DFT results

- Ca6Si2O in Fm-3m: SG4 longitudinal speed of sound in a polycrystal 6.458 km/s, transverse speed of sound in a polycrystal 4.104 km/s, elastic Debye temperature 467.7 K
- Ag4Sn in C2/m: DFT (PBEsol) longitudinal speed of sound in a polycrystal 3.683 km/s, transverse speed of sound in a polycrystal 1.583 km/s, elastic Debye temperature 203.8 K
- Nb2CrMo3 in R-3m: HSE06 hybrid DFT longitudinal speed of sound in a polycrystal 5.996 km/s, transverse speed of sound in a polycrystal 2.589 km/s, elastic Debye temperature 345.2 K
- Ta4Rh3Au5 in Cm: DFT (PBEsol) longitudinal speed of sound in a polycrystal 4.266 km/s, transverse speed of sound in a polycrystal 1.959 km/s, elastic Debye temperature 260.1 K
- Mn2AuGe in P4/mmm: DFT (PBEsol) longitudinal speed of sound in a polycrystal 4.582 km/s, transverse speed of sound in a polycrystal 2.365 km/s, elastic Debye temperature 328.2 K
- LuSc3S4F4 in I4mm: DFT (PBEsol) longitudinal speed of sound in a polycrystal 6.401 km/s, transverse speed of sound in a polycrystal 3.529 km/s, elastic Debye temperature 488.2 K
- Al2GaSbAs2 in P1: MACE-MPA-0 (machine-learned potential) longitudinal speed of sound in a polycrystal 4.965 km/s, transverse speed of sound in a polycrystal 2.710 km/s, elastic Debye temperature 306.1 K
- Fe5S4 in I4/m: DFT (PBEsol) longitudinal speed of sound in a polycrystal 6.411 km/s, transverse speed of sound in a polycrystal 3.457 km/s, elastic Debye temperature 502.1 K
- Nb3Pd in Pm-3n: PET-OMat-S (machine-learned potential) longitudinal speed of sound in a polycrystal 5.205 km/s, transverse speed of sound in a polycrystal 2.483 km/s, elastic Debye temperature 319.7 K
- ScWV4 in F-43m: PET-OMAD-S (machine-learned potential) longitudinal speed of sound in a polycrystal 5.014 km/s, transverse speed of sound in a polycrystal 1.946 km/s, elastic Debye temperature 269.2 K
- Zr3TiPd2 in Amm2: HSE06 hybrid DFT longitudinal speed of sound in a polycrystal 5.090 km/s, transverse speed of sound in a polycrystal 2.570 km/s, elastic Debye temperature 321.6 K
- ZrSeTe in F-43m: DFT (PBEsol) longitudinal speed of sound in a polycrystal 3.135 km/s, transverse speed of sound in a polycrystal 1.732 km/s, elastic Debye temperature 189.5 K